HSE06 predicts that Rh on Al's site in α-Al2O3 (space group R-3c) (charge -2, spin 1, about C3 symmetry) has a spin population summed over all Al atoms of 0.00 electrons, a spin population summed over all O atoms of 0.37 electrons and a spin population summed over all Rh atoms of 1.63 electrons. r²SCAN predicts that hydrogen interstitial (H_i) in amorphous In-W oxide with In:W = 14:1 (18 sampled sites that can trap electrons, Fermi level at the conduction band minimum) (remark: a learned potential made the glass; not checked against measurements; single trapped electrons weren't searched, and may be lower in hybrids) has a percentage of sites favoring the +1 charge state energetically of 100 %. HSE06 predicts that a Rh substitutional on B in c-boron arsenide (remark: a charge may not be stable) has a highest thermodynamically stable charge state of 2 e. RPBE on rescaled r2SCAN geometries gives a free-standing (100) slab, 0.63 nm thick, of orthorhombic Al1 Cu3 (space group Pmmn) (with the a axis shorter than b, 3 atomic layers, 300 K, current along [010]) (remark: not checked against measurements) a conductance per unit width in the ballistic limit of 8.89 G₀/nm, a conductance per unit cross-section in the ballistic limit of 1.07 ×10¹⁵ S/m², a ballistic conductance per unit area relative to bulk of 1.12 and a fraction of bulk conductivity at the same constant scattering time of 1.08. RPBE//rev-vdW-DF2 predicts that the dissociation of adsorbed SiCl₃CH₃ into adsorbed SiCl₂CH₃ and Cl on Co(0001) (remark: not checked against measurements) has a ΔE_rxn (species adsorbed separately) of -0.86 eV. PBEsol on r2SCAN+rVV10 geometries predicts that perovskite-phase SrZrO₃ with 1 yttrium and 1 tantalum co-substituted for zirconium in every 8 formula units (lowest arrangement found, stress-free, space group P-1, pseudocubic axes a ≤ b ≤ c) (remark: not checked against measurements) has an average strontium Born charge along a of 2.45 e, a bb component of the Born effective charge tensor averaged over Sr sites of 2.49 e, an average Born effective charge of Sr along the c axis of 2.55 e, an average zirconium Born charge along a of 5.90 e, a bb component of the Born effective charge tensor averaged over Zr sites of 5.88 e and an average Born effective charge of Zr along the c axis of 5.91 e. RPBE//rev-vdW-DF2 gives H₂O adsorbed on Ru(10-15) precovered with 0.6 cymene per nm² (1.69 nm² cell, cymene: p-cymene) (remark: the same calculation in rev-vdW-DF2 missed its lab check on clean surfaces; the search may have missed a lower arrangement of the layer) an E_ads (negative if bound) of -0.40 eV. LAK ΔSCF on r2SCAN geometries gives a hydroxyl's O at interstitial H (charge -1; with two electrons trapped on metals) in amorphous 2:1:1 indium-gallium-zinc oxide (remark: a learned potential made the glass; without the cell's charged background, about 0.2 eV higher per unit of positive charge; most sites may ionize in a larger cell; some sites aren't minima in HSE06; most sites include a lasting rearrangement of the glass; most sites are probably less stable than at charge +1) a mean O 1s binding energy of the 4 sites bound to 1 In, 1 Ga and 1 Zn minus that of all O atoms in the defect-free film of 1.93 eV and a chemical shift of the O 1s binding energy with respect to its average in the defect-free film, averaged over the 4 O atoms bound to 1 In and 2 Zn of 0.79 eV. transition-state theory with Eckart tunneling on PW6B95-D3(BJ)//ωB97X-D3(BJ) gives the gas-phase reaction SiHF₂CH₃ + HF → SiHF₃ + CH₄ (remark: the same calculation in ωB97M-V missed its lab check on rates) a log10 of the high-pressure-limit rate constant (cm³ molecule⁻¹ s⁻¹) at 100 °C of -31.5, a log10 of the high-pressure-limit rate constant (cm³ molecule⁻¹ s⁻¹) at 200 °C of -27.8, a log10 of the high-pressure-limit rate constant (cm³ molecule⁻¹ s⁻¹) at 300 °C of -25.2 and a log10 of the high-pressure-limit rate constant (cm³ molecule⁻¹ s⁻¹) at 400 °C of -23.4. HSE06 predicts that a Fe substitutional on Ga adjacent to a Li substitutional on Ga in wurtzite gallium nitride (charge 0, spin 5/2, about C1 symmetry, nucleus: N with 3 Ga at 1.94 to 1.96 Å and 1 Li at 2.30 Å, 3.84 Å from the atom with the most spin) (remark: the ground state is unsure; may be spin-contaminated) has an atomic p spin population ρp (PAW sphere) of 0.513 electrons. HSE06 predicts that Mg-substituted polar orthorhombic Hf₀.₅Zr₀.₅O₂ with Mg on 3.12% of cation sites, having compensating vacancies on 1.56% and uncompensated vacancies on 1.56% of its O sites (stress-free, one quasi-random Zr16Hf15MgO62 cell) (remark: not checked against measurements) has an a-axis lattice parameter of 5.235 Å, a unit-cell dimension along the b axis of 5.046 Å and a lattice parameter c of 5.078 Å. r²SCAN gives a Ge-centred dangling bond with Si₂Ge back-bonds near the SiO₂/Si₀.₅Ge₀.₅(001) interface with Si₀.₅Ge₀.₅ at its own relaxed lattice constant (1.4 Å into the Si0.5Ge0.5 from interface 1, total charge +1, reaction: Ge-H + H on an anion → bare Ge + H2) (remark: one path at one site in one model; the same calculation in HSE06 missed its lab check) an energy of the transition structure minus the summed energies of a lone neutral dangling bond, a gas-phase H₂ molecule and a hole at the Si₀.₅Ge₀.₅ VB maximum of 0.74 eV and a FS energy vs. bare neutral DB, H₂(g) and a hole at the Si₀.₅Ge₀.₅ VB edge of 0.33 eV. HSE06 ΔSCF on r2SCAN geometries predicts that a Ga atom (with a share of the trapped electrons; neighbours O at 1.89, 1.89 and 2.06 Å; nearest metal Zn at 2.52 Å; 1.95 Å from the defect) at an O vacancy (charge 0; the missing O was bonded to 2 Ga and 1 Zn; nearest metals Zn at 1.5 Å, Ga at 1.9 Å, Ga at 2.4 Å, Zn at 3.2 Å and Zn at 3.4 Å) in a-Ga-Zn-O (cation ratio Ga:Zn = 1:2) (remark: not checked against measurements; a learned potential made the glass) has a ΔEB(Ga 2p) with respect to the pristine-film Ga average of -0.56 eV. harmonic transition-state theory on optB88-vdW//rev-vdW-DF2 gives the dissociation of adsorbed AlCl₃ into adsorbed AlCl₂ and Cl on Al/Ni-terminated NiAl(110) at a preadsorbed Ni coverage of 22.4 nm⁻² (0.94 nm² cell) (remark: the same calculation in rev-vdW-DF2 missed its lab check on clean surfaces' barriers; may be too fast, as any rise to the separated fragments isn't counted) a log10 of the reactive sticking coefficient at 300 °C of 0.0. HSE06 gives interstitial oxygen in amorphous indium gallium zinc oxide (In:Ga:Zn = 1:2:1) (at a site where it rests at charge 0 as a peroxide ion, with O bonded to In at 2.11 Å, In at 2.21 Å, and O bonded to Zn at 2.03 Å, Zn at 2.21 Å, In at 2.25 Å) (remark: a learned potential made the glass; not checked against measurements, and a related check on crystals missed; one site in one model) a (2−/0) level relative to the valence band maximum of 2.00 eV. r2SCAN ΔSCF gives a Mg substitutional on Si adjacent to interstitial F in 4H-silicon carbide (4H polytype, charge -1, on the Si site with 4 C at 1.88 to 1.89 Å, atom: F with 1 C at 1.44 Å and 1 Mg at 1.77 Å, part of the defect) (remark: such values missed their lab check, which had only other elements) a F 1s XPS chemical shift vs. F on the C site (q = +1) of -1.38 eV, an initial-state contribution to the F 1s core-level shift relative to substitutional F on the C site in charge state +1 of -1.49 eV and a final-state component of the F 1s CLS (vs. F_C with q = +1) of 0.11 eV. r2SCAN with a full core hole gives an O atom (neighbours In at 2.11 Å (which has 5 O), In at 2.13 Å (5 O), In at 2.32 Å (5 O), In at 2.33 Å (6 O)) in amorphous In-Zn oxide (In:Zn = 2:1) (defect-free, quenched sample 3, 1 eV broadening, energy scale calibrated to ZnO's measured peak) (remark: not checked against measurements; a learned potential made the glass) an O K-edge XANES peak cross-section (only peak) of 1.30 Mb. r²SCAN predicts that an extra Co atom in amorphous WO3 (charge +2, mean over cells' lowest sites) (remark: a learned potential made the glass) has a Co Bader charge of 1.50 e and a total spin moment M_tot of 3 Bohr magnetons. PBEsol on HSE06 geometries gives a W substitutional on Ga in zinc-blende gallium arsenide (space group F-43m) (charge +1, spin 1, about Td symmetry, nucleus: As with 4 Ga at 2.45 to 2.46 Å, 6.18 Å from the atom with the most spin, mean of 12 alike) (remark: the isotropic part lacks core polarization; in a test radical the isotropic part was over 25% off the all-electron value) an A_iso(⁷⁵As) of 4.07 MHz and an axial component T of the As-75 hyperfine tensor (A∥ = a_iso + 2T) of 0.59 MHz. DD-RSH-CAM gives a Cr substitutional on Al in luzonite Ga₃AlAs₄ (space group P-43m) (an ordered alloy) (remark: this method missed its lab check on levels) an E_ZPL (electron capture, initial charge 0) of 1.37 eV, a relaxation energy for electron capture in charge state 0 of 0.17 eV, an average phonon energy for electron capture in charge state 0 of 23 meV, a HR factor S, lower limit (e⁻ capture, charge state 0) of 7.4, a classical CC-diagram barrier to nonradiative electron trapping by a defect of charge 0 of 2.08 eV and a luminescence band maximum for radiative capture of an electron by the defect with charge 0 of 1.20 eV. r²SCAN predicts that MoP (space group P-6m2) (WC-type structure, in shear on (0001) along [2-1-10], other stresses relaxed) has a length of the most stretched Mo–P bond at 0% shear strain of 2.453 Å, a length of the most stretched Mo–P bond at 1.4% shear strain of 2.469 Å, a length of the most stretched Mo–P bond at 3.5% shear strain of 2.493 Å, a length of the most stretched Mo–P bond at 7% shear strain of 2.536 Å, a length of the most stretched Mo–P bond at 10.5% shear strain of 2.583 Å and a length of the most stretched Mo–P bond at 14% shear strain of 2.635 Å. ωB97M-V/SMD//B3LYP-D4 with 12 explicit outer waters gives aqueous [Cu(C6H5O3)(H2O)4]⁺ (octahedral, doublet, ligand bound by 1 carbonyl O and 1 phenolic O; ligand, in any protonation state: maltolate) a summed IAO partial charge of the outer waters of 0.21 e. r²SCAN gives an extra Ge atom in organosilicate glass (SiCOH) with CH₂ as a quarter of its bridges (mean over cells' lowest sites) (remark: not checked against measurements; the glass is a bond-switching model) a (1+/2+) level relative to the valence band maximum of 0.95 eV and a (0/1+) level relative to the valence band maximum of 1.44 eV. LDA predicts that Si,C-codoped wurtzite AlN with 4.17% of the cation sites occupied by Si and 4.17% of the anion sites by C (stress-free, one quasi-random Al46Si2C2N46 cell, lowest unconstrained path found for polarization reversal in 48 formula units) (remark: not checked against measurements) has a switching barrier Eb of 92.3 meV per formula unit. transition-state theory on RPBE//r2SCAN+rVV10 gives the reaction Si3H8(g) → Si2H5* + SiH3* (dissociative adsorption; Si2H5 goes to the Si adatom and SiH3 to the Si rest atom) at an adatom and the nearest rest atom (bare Si and bare Si) on clean Si(111) 2×2 adatom structure (1.54 nm² cell) (remark: r2SCAN+rVV10 missed its lab check on barriers) a log10 reaction rate (s⁻¹ per free site, from the gas, 1 Torr, 400 °C) of -4.3, a log10 reaction rate (s⁻¹ per free site, from the gas, 1 Torr, 600 °C) of -3.1, a log10 reaction rate (s⁻¹ per free site, from the gas, 1 Torr, 800 °C) of -2.3 and a log10 reaction rate (s⁻¹ per free site, from the gas, 1 Torr, 1000 °C) of -1.7. binary-encounter-Bethe (BEB) theory on G0W0 levels//ωB97X-D3(BJ) predicts that gaseous PO2I (name: iododioxophosphorus) (remark: not checked against measurements) has an electron-impact TICS at 12 eV of 0.177 Å², an electron-impact TICS at 15 eV of 1.28 Å², an electron-impact TICS at 20 eV of 3.59 Å², an electron-impact TICS at 30 eV of 6.84 Å², an electron-impact TICS at 50 eV of 9.53 Å² and an electron-impact TICS at 70 eV of 10.1 Å². HSE06 predicts that a substitutional silicon defect (Si_C) near the Al₂O₃-on-SiC interface (4H polytype, (0001) plane) (0.5 Å into the 4H-SiC from interface 2, the C face, (000-1), of 4H-SiC against Al2O3, at a site bonded to 1 O + 3 Si) (remark: one site in one model; a metastable level; involves a charge that breaks a bond of the interface's own; not converged with the cell's size; this method missed its lab check; includes rebonding) has a vertical -1 → 0 trap level referenced to the VBM of 4H-SiC of 0.17 eV, a structural relaxation energy after vertical charging, q = -1 to q = 0 of 1.73 eV and a mass-weighted displacement ΔQ between charge states 0 and -1 of 12.7 amu^½ Å. r²SCAN gives solute Mg at the Σ11 (113) [1-10] symmetric tilt boundary of a bcc Mo bicrystal (substituting for Mo, 1.01 solute atoms per nm²) a nearest-neighbor Mg-Mo distance (shortest) of 2.80 Å, a Bader-analysis charge state of the magnesium solute (negative = electrons gained) of 1.57 e and a grain boundary expansion relative to the clean boundary, measured along the boundary normal of 0.02 Å. r2SCAN+rVV10 gives nitrogen-doped 2H-MoTe₂ (P63/mmc) at a doping level of 5.4×10²⁰ atoms/cm³ (2.08% Te-site substitution) (bulk layered crystal, periodic array of neutral dopants, at the undoped r2SCAN+rVV10 lattice) (remark: not checked against measurements) a direction-averaged linear strain of the lattice at zero stress of -0.229 %, a relative change in lattice parameter c on relaxing the cell of -0.002 %, a relative linear expansion perpendicular to c expected on cell optimization of -0.343 %, a dopant lattice expansion coefficient β = (Δa/a)/N of -4.24 Å³ and a theoretical ΔEg from dopant-induced strain only of 0.009 eV. PBEsol on rescaled r2SCAN geometries gives a free-standing wire, 0.96 nm across and running along [100], of cubic trimolybdenum silicide (Mo₃Si) (space group Pm-3n) (24 atoms per repeat, as Mo18Si6) a largest local magnetic moment on any atom of 0.19 Bohr magnetons, a min. on-site moment μ_min (negative if antiparallel to μ_max) of -0.02 Bohr magnetons and a sum of local magnetic moments per 24-atom cell of 1.11 Bohr magnetons. r2SCAN on r2SCAN+rVV10 geometries predicts that intact adsorbed N2O on amorphous HfO2 with 6.7 F per nm² (coverage 0.84 per nm²) (remark: one small patch, and a learned potential made the glass; the surface is metastable, as it has a lower form) has a ΔVL on adsorption with respect to the adsorbate-free substrate of -0.37 eV. r²SCAN predicts that a Zn atom (neighbours O at 1.81, 1.88 and 1.98 Å; nearest metal In at 2.94 Å; 2.48 Å from the defect) at an O vacancy (charge +2; the missing O was bonded to 2 In and 1 Zn; nearest metals In at 2.4 Å, Zn at 2.5 Å, In at 2.6 Å, In at 3.3 Å and In at 3.6 Å) in amorphous 10:1:1 indium-gallium-zinc oxide (remark: such values missed their lab check; a learned potential made the glass; the structure isn't a minimum in HSE06; includes a lasting rearrangement of the glass) has a ⁶⁷Zn C_Q of 49.9 MHz and a η (EFG) of 0.75.